First-principles data

| Formula | Symmetry | Method | Remark | Largest atomic magnetic moment [μB] | net magnetization [T] | Absolute spin polarisation at the Fermi level [%] | E(lowest non-FM order) − E(FM) [meV per magnetic atom] |
|---|---|---|---|---|---|---|---|
| Er2FeSi2 | C2/m | r2SCAN | 4f moments left out | 2.28 | 0.00 | 0.0 | -84 |
| TiCoGe | P-62m | r2SCAN | - | 1.17 | 0.00 | 0.0 | -81 |